With r²SCAN, we obtain for an O atom (bonded to 3 In and 1 Zn at 1.98 to 2.19 Å) in a-InGaZnO4 (quenched, defect-free, sample ID 7) (remark: such values missed their lab check; a learned potential made the glass) a C_Q (e²qQ/h) of ¹⁷O of -2.98 MHz and a η (EFG) of 0.72.
With r²SCAN, we obtain for an O atom (bonded to 2 In and 1 Ga; 3.29 Å from the defect) at an O vacancy holding one H (charge -1; as H on metal; the missing O was bonded to 3 In and 1 Ga; nearest metals In at 1.8 Å, In at 2.4 Å, Ga at 2.6 Å, In at 3.5 Å and In at 3.6 Å) in amorphous oxide with a metal composition of In:Ga:Zn = 2:1:1 (remark: such values missed their lab check; a learned potential made the glass; it may ionize in a larger cell; metals trap two of the electrons, and in HSE06 such forms are almost never as stable as charge +1; includes a lasting rearrangement of the glass) a C_Q (e²qQ/h) of ¹⁷O of 4.51 MHz and a η (EFG) of 0.35.